| Crystal | Symmetry | Method | Smallest direct gap from quasiparticle self-consistent GW [eV] |
|---|---|---|---|
| GaZn2AgSe4 | I-42m | QSGW | 2.51 |